Simulation summary

Crystal  Space group  System  Method  Remark  Result
SiC  P63mc, no. 186  I1 stacking fault on (0001)  HSE06 on r2SCAN geometries  not checked against measurements  planar fault energy -22.8 mJ/m²
ZnO  P63mc, no. 186  I2 stacking fault on (0001)  PBEsol on r2SCAN geometries  the same calculation in r2SCAN missed its lab check  planar fault energy 53.6 mJ/m²
Pd  Fm-3m  coherent twin boundary on (111), under 2% tensile biaxial strain in the plane  LDA on r2SCAN geometries  not checked against measurements  planar fault energy 98.4 mJ/m²
BeO  P63mc, no. 186  inversion domain boundary of the type IDB* on (10-10), ε∥ = −2% (biaxial, in-plane, tension positive)  r²SCAN  not checked against measurements  planar fault energy 289 mJ/m²
GaAs  F-43m, no. 216  extrinsic stacking fault on (111)  LDA on r2SCAN geometries  not checked against measurements  planar fault energy 48.5 mJ/m²
GaN  P63mc, no. 186  extrinsic stacking fault on (0001)  PBEsol on r2SCAN geometries  not checked against measurements  planar fault energy 66.1 mJ/m²
ZnS  F-43m, no. 216  coherent twin boundary on (111), rotation-type twin, free-carrier density 2×10²⁰ h⁺/cm³  PBEsol on r2SCAN geometries  not checked against measurements  planar fault energy 6.1 mJ/m²
Ge  Fd-3m, no. 227  intrinsic stacking fault on (111), 3% tensile strain normal to the plane, including the work done against the constant normal stress  PBEsol on r2SCAN geometries  not checked against measurements  planar fault energy 61.0 mJ/m²
AlAs  F-43m, no. 216  shifted antiphase boundary on (110), laterally displaced from the ideal structure  HSE06 on r2SCAN geometries  not checked against measurements  planar fault energy 618 mJ/m²
InAs  P63mc, no. 186  I3 (T2) stacking fault on (0001)  r²SCAN  not checked against measurements  planar fault energy -30.2 mJ/m²; unrelaxed fault energy -29.4 mJ/m²
Si  P63/mmc, no. 194  I2 stacking fault on (0001)  r²SCAN  -  planar fault energy -75.2 mJ/m²; unrelaxed fault energy -70.9 mJ/m²
the intrinsic stacking fault on (111) in a random zinc-blende GaAs0.5Sb0.5 alloy  -  without segregation  r²SCAN  this method missed its lab check  fault energy γ 47.1 mJ/m²